Computed values

* In2Al3Sb5 in Cm: r2SCAN calculated largest energy gap near the Fermi level 1.044 eV, calculated occupied-unoccupied gap 1.044 eV
* MnSb2S4 in P-1, chlorine-for-sulfur substitution (site 2 of 4), sublattice concentration 1/16: LDA (remark: not the ground state; doubtful: the moment doesn't fit the electron count, so bands are partly filled on this k-mesh) calculated largest energy gap near the Fermi level 0.319 eV, calculated occupied-unoccupied gap 0.000 eV [experiment: undoped MnSb2S4 (phase not stated): band gap = 1.0 eV (600 to 750 K, thermal gap, electrical conductivity)]
* TaOCl2Br in C2/m, tellurium-for-chlorine substitution (2-fold site), sublattice concentration 1/12: optB88-vdW (remark: doubtful) calculated largest energy gap near the Fermi level 0.884 eV
* lithium niobite (LiNbO2), rhenium-for-niobium substitution, sublattice concentration 1/8: HSE06 calculated largest energy gap near the Fermi level 0.906 eV, calculated occupied-unoccupied gap 0.889 eV, net μ_spin per cell 2 Bohr magnetons, largest single-site spin moment (m_max) 0.707 Bohr magnetons